At the PBEsol (partly with r2SCAN force constants) + T-matrix and Boltzmann transport level, Se_C in 4H-carborundum (4H polytype, C(h) site, q = +2, no phonon-carrier scattering, defect concentration 1×10²⁰ cm⁻³) (remark: the same calculation in r2SCAN missed its lab check on dopants that give free carriers) shows a mean phonon-defect scattering rate at 2 THz (mass perturbation only) of 0.56 ns⁻¹, a mean phonon-defect scattering rate at 3 THz (mass perturbation only) of 3.7 ns⁻¹, a mean phonon-defect scattering rate at 4 THz (mass perturbation only) of 19 ns⁻¹, a mean phonon-defect scattering rate at 6 THz (mass perturbation only) of 270 ns⁻¹, a mean phonon-defect scattering rate at 8 THz (mass perturbation only) of 85 ns⁻¹ and a mean phonon-defect scattering rate at 12 THz (mass perturbation only) of 69 ns⁻¹.
At the HSE06 (partly with r2SCAN force constants) + T-matrix and Boltzmann transport level, N_O in α-aluminum(III) oxide (#167) (q = -1, defect density 1×10²⁰ cm⁻³, without phonon-carrier scattering) (remark: the same calculation in r2SCAN missed its lab check on dopants that give free carriers) shows a mean phonon-defect scattering rate at 2 THz (mass perturbation only) of 0.00038 ns⁻¹, a mean phonon-defect scattering rate at 3 THz (mass perturbation only) of 0.0019 ns⁻¹, a mean phonon-defect scattering rate at 4 THz (mass perturbation only) of 0.0060 ns⁻¹, a mean phonon-defect scattering rate at 6 THz (mass perturbation only) of 0.031 ns⁻¹, a mean phonon-defect scattering rate at 8 THz (mass perturbation only) of 0.072 ns⁻¹ and a mean phonon-defect scattering rate at 12 THz (mass perturbation only) of 2.2 ns⁻¹.
At the HSE06 (partly with r2SCAN force constants) + T-matrix and Boltzmann transport level, Zn_Si in elemental silicon (q = -2, defect density 1×10²⁰ cm⁻³, without phonon-carrier scattering) (remark: the same calculation in r2SCAN missed its lab check on dopants that give free carriers) shows a mean phonon-defect scattering rate at 1 THz (mass perturbation only) of 0.049 ns⁻¹, a mean phonon-defect scattering rate at 1.5 THz (mass perturbation only) of 0.29 ns⁻¹, a mean phonon-defect scattering rate at 2 THz (mass perturbation only) of 1.2 ns⁻¹, a mean phonon-defect scattering rate at 3 THz (mass perturbation only) of 20 ns⁻¹, a mean phonon-defect scattering rate at 4 THz (mass perturbation only) of 67 ns⁻¹ and a mean phonon-defect scattering rate at 6 THz (mass perturbation only) of 33 ns⁻¹.
At the HSE06 (partly with r2SCAN force constants) + T-matrix and Boltzmann transport level, Be on Si's site in beta-Si3N4 (P63/m) (charge -2, no free-carrier scattering, 1e20 defects/cm³) (remark: the same calculation in r2SCAN missed its lab check on dopants that give free carriers; the change in the bonds probably reaches beyond the atoms calculated; this method makes the pure crystal's conductivity far too high) shows a mean phonon-defect scattering rate at 2 THz (mass perturbation only) of 0.056 ns⁻¹, a mean phonon-defect scattering rate at 3 THz (mass perturbation only) of 0.36 ns⁻¹, a mean phonon-defect scattering rate at 4 THz (mass perturbation only) of 0.86 ns⁻¹, a mean phonon-defect scattering rate at 6 THz (mass perturbation only) of 4.5 ns⁻¹, a mean phonon-defect scattering rate at 8 THz (mass perturbation only) of 14 ns⁻¹ and a mean phonon-defect scattering rate at 12 THz (mass perturbation only) of 25 ns⁻¹.
According to r2SCAN + T-matrix and Boltzmann transport, S_Ge in zincblende Ge0.5Si0.5 (#216) (ordered structure, charge state +1, 1 unpaired electron, free-carrier scattering neglected, defect concentration 1 × 10²⁰ cm⁻³) (remark: this method missed its lab check on dopants that give free carriers; leaves out scattering by the defect's spin or reorientation; rough, as its electronic state depends on the k-points; the real, disordered material conducts heat much less well; its structure depends on the supercell's size) has a mean phonon-defect scattering rate at 0.5 THz (mass perturbation only) of 0.0030 ns⁻¹, a mean phonon-defect scattering rate at 1 THz (mass perturbation only) of 0.048 ns⁻¹, a mean phonon-defect scattering rate at 1.5 THz (mass perturbation only) of 0.26 ns⁻¹, a mean phonon-defect scattering rate at 2 THz (mass perturbation only) of 0.93 ns⁻¹, a mean phonon-defect scattering rate at 3 THz (mass perturbation only) of 9.2 ns⁻¹ and a mean phonon-defect scattering rate at 4 THz (mass perturbation only) of 36 ns⁻¹.
According to r2SCAN + T-matrix and Boltzmann transport, B_In in IGZO (#160) (ordered model, charge state 0, off-center B after relaxation, akin to a vacancy–interstitial complex, defect density 1e20 cm^-3) (remark: this method missed its lab check; the real, disordered material conducts heat much less well) has a mean phonon-defect scattering rate at 0.5 THz (mass perturbation only) of 0.012 ns⁻¹, a mean phonon-defect scattering rate at 1 THz (mass perturbation only) of 0.17 ns⁻¹, a mean phonon-defect scattering rate at 1.5 THz (mass perturbation only) of 0.85 ns⁻¹, a mean phonon-defect scattering rate at 2 THz (mass perturbation only) of 1.8 ns⁻¹, a mean phonon-defect scattering rate at 3 THz (mass perturbation only) of 13 ns⁻¹ and a mean phonon-defect scattering rate at 4 THz (mass perturbation only) of 31 ns⁻¹.
According to r2SCAN + T-matrix and Boltzmann transport, Si_N in c-boron nitride (q = -1, defect density 1×10²⁰ cm⁻³, without phonon-carrier scattering) (remark: this method missed its lab check on dopants that give free carriers) has a mean phonon-defect scattering rate at 3 THz (mass perturbation only) of 0.029 ns⁻¹, a mean phonon-defect scattering rate at 4 THz (mass perturbation only) of 0.098 ns⁻¹, a mean phonon-defect scattering rate at 6 THz (mass perturbation only) of 0.59 ns⁻¹, a mean phonon-defect scattering rate at 8 THz (mass perturbation only) of 2.4 ns⁻¹, a mean phonon-defect scattering rate at 12 THz (mass perturbation only) of 28 ns⁻¹ and a mean phonon-defect scattering rate at 16 THz (mass perturbation only) of 63 ns⁻¹.
According to PBEsol (partly with r2SCAN force constants) + T-matrix and Boltzmann transport, Ge_Ga in gallium monoarsenide (q = +1, defect density 1×10²⁰ cm⁻³, without phonon-carrier scattering) (remark: the same calculation in r2SCAN missed its lab check on dopants that give free carriers) has a mean phonon-defect scattering rate at 0.5 THz (mass perturbation only) of 2.4e-05 ns⁻¹, a mean phonon-defect scattering rate at 1 THz (mass perturbation only) of 0.00051 ns⁻¹, a mean phonon-defect scattering rate at 1.5 THz (mass perturbation only) of 0.0052 ns⁻¹, a mean phonon-defect scattering rate at 2 THz (mass perturbation only) of 0.046 ns⁻¹, a mean phonon-defect scattering rate at 3 THz (mass perturbation only) of 0.077 ns⁻¹ and a mean phonon-defect scattering rate at 4 THz (mass perturbation only) of 0.014 ns⁻¹.
At the HSE06 (partly with r2SCAN force constants) + T-matrix and Boltzmann transport level, Mo_B in cubic boron monoarsenide (#216) (q = -1, defect density 1×10²⁰ cm⁻³, without phonon-carrier scattering) (remark: the same calculation in r2SCAN missed its lab check on dopants that give free carriers; from a small supercell, whose images affect the defect strongly) shows a mean phonon-defect scattering rate at 1.5 THz (mass perturbation only) of 0.33 ns⁻¹, a mean phonon-defect scattering rate at 2 THz (mass perturbation only) of 1.3 ns⁻¹, a mean phonon-defect scattering rate at 3 THz (mass perturbation only) of 14 ns⁻¹, a mean phonon-defect scattering rate at 4 THz (mass perturbation only) of 93 ns⁻¹, a mean phonon-defect scattering rate at 6 THz (mass perturbation only) of 32 ns⁻¹ and a mean phonon-defect scattering rate at 8 THz (mass perturbation only) of 30 ns⁻¹.
At the PBEsol (partly with r2SCAN force constants) + T-matrix and Boltzmann transport level, Ge_Ga in β-gallium sesquioxide (Ga_tet site, +1 charge state, n_def = 1×10²⁰ cm⁻³, scattering by free carriers not included) (remark: the same calculation in r2SCAN missed its lab check on dopants that give free carriers; the longest shear waves are probably too slow) shows a mean phonon-defect scattering rate at 1 THz (mass perturbation only) of 0.00016 ns⁻¹.
According to r2SCAN + T-matrix and Boltzmann transport, H_C in diamond (carbon) (defect charge +1, H in a relaxed off-site position, scattering by free carriers excluded, 1e20 defects per cm³) (remark: this method missed its lab check on dopants that give free carriers) has a mean phonon-defect scattering rate at 4 THz (mass perturbation only) of 0.034 ns⁻¹, a mean phonon-defect scattering rate at 6 THz (mass perturbation only) of 0.17 ns⁻¹, a mean phonon-defect scattering rate at 8 THz (mass perturbation only) of 0.51 ns⁻¹, a mean phonon-defect scattering rate at 12 THz (mass perturbation only) of 2.4 ns⁻¹, a mean phonon-defect scattering rate at 16 THz (mass perturbation only) of 8.1 ns⁻¹ and a mean phonon-defect scattering rate at 24 THz (mass perturbation only) of 37 ns⁻¹.
According to r2SCAN + T-matrix and Boltzmann transport, C on O's site in rutile SnO2 (P42/mnm) (charge +4, C relaxed off the site, like an interstitial beside a vacancy, no free-carrier scattering, 1e20 defects/cm³) (remark: this method missed its lab check on dopants that give free carriers) has a mean phonon-defect scattering rate at 1.5 THz (mass perturbation only) of 0.00079 ns⁻¹, a mean phonon-defect scattering rate at 2 THz (mass perturbation only) of 0.0023 ns⁻¹, a mean phonon-defect scattering rate at 3 THz (mass perturbation only) of 0.010 ns⁻¹, a mean phonon-defect scattering rate at 4 THz (mass perturbation only) of 0.048 ns⁻¹, a mean phonon-defect scattering rate at 6 THz (mass perturbation only) of 0.66 ns⁻¹ and a mean phonon-defect scattering rate at 8 THz (mass perturbation only) of 12 ns⁻¹.
According to HSE06 (partly with r2SCAN force constants) + T-matrix and Boltzmann transport, Ti_Mg in magnesium monoxide (q = +2, defect density 1×10²⁰ cm⁻³, without phonon-carrier scattering) (remark: the same calculation in r2SCAN missed its lab check on dopants that give free carriers) has a mean phonon-defect scattering rate at 2 THz (mass perturbation only) of 0.097 ns⁻¹, a mean phonon-defect scattering rate at 3 THz (mass perturbation only) of 0.62 ns⁻¹, a mean phonon-defect scattering rate at 4 THz (mass perturbation only) of 2.8 ns⁻¹, a mean phonon-defect scattering rate at 6 THz (mass perturbation only) of 54 ns⁻¹, a mean phonon-defect scattering rate at 8 THz (mass perturbation only) of 48 ns⁻¹ and a mean phonon-defect scattering rate at 12 THz (mass perturbation only) of 15 ns⁻¹.
According to HSE06 (partly with r2SCAN force constants) + T-matrix and Boltzmann transport, K_Al in aluminium nitride (q = -2, defect density 1×10²⁰ cm⁻³, without phonon-carrier scattering) (remark: the same calculation in r2SCAN missed its lab check on dopants that give free carriers) has a mean phonon-defect scattering rate at 2 THz (mass perturbation only) of 0.025 ns⁻¹, a mean phonon-defect scattering rate at 3 THz (mass perturbation only) of 0.14 ns⁻¹, a mean phonon-defect scattering rate at 4 THz (mass perturbation only) of 0.51 ns⁻¹, a mean phonon-defect scattering rate at 6 THz (mass perturbation only) of 4.9 ns⁻¹, a mean phonon-defect scattering rate at 8 THz (mass perturbation only) of 20 ns⁻¹ and a mean phonon-defect scattering rate at 12 THz (mass perturbation only) of 17 ns⁻¹.
According to r2SCAN + T-matrix and Boltzmann transport, K_Ga in gallium mononitride (q = -2, defect density 1×10²⁰ cm⁻³, without phonon-carrier scattering) (remark: this method missed its lab check on dopants that give free carriers) has a mean phonon-defect scattering rate at 1 THz (mass perturbation only) of 0.0085 ns⁻¹, a mean phonon-defect scattering rate at 1.5 THz (mass perturbation only) of 0.043 ns⁻¹, a mean phonon-defect scattering rate at 2 THz (mass perturbation only) of 0.14 ns⁻¹, a mean phonon-defect scattering rate at 3 THz (mass perturbation only) of 0.73 ns⁻¹, a mean phonon-defect scattering rate at 4 THz (mass perturbation only) of 3.0 ns⁻¹ and a mean phonon-defect scattering rate at 6 THz (mass perturbation only) of 24 ns⁻¹.
At the HSE06 (partly with r2SCAN force constants) + T-matrix and Boltzmann transport level, S_As in indium monoarsenide (q = +1, defect density 1×10²⁰ cm⁻³, without phonon-carrier scattering) (remark: the same calculation in r2SCAN missed its lab check on dopants that give free carriers) shows a mean phonon-defect scattering rate at 0.5 THz (mass perturbation only) of 0.0075 ns⁻¹, a mean phonon-defect scattering rate at 1 THz (mass perturbation only) of 0.16 ns⁻¹, a mean phonon-defect scattering rate at 1.5 THz (mass perturbation only) of 1.7 ns⁻¹ and a mean phonon-defect scattering rate at 2 THz (mass perturbation only) of 4.4 ns⁻¹.